{"formula": "ZrPtGe2", "sg": "Pmn21, No. 31", "case": "(010)-oriented surface, 12.5 Å slab", "xc": "SCAN", "density of states within about 0.2 eV of the Fermi level [states/eV per atom]": 0.487}